| crystal | symmetry | system | functional | sole stable charge state [e] |
|---|---|---|---|---|
| GaAlSb2 | P-4m2 | In on Ga's site, an ordered alloy | r2SCAN+rVV10 with HSE06 band edges | 0.00 |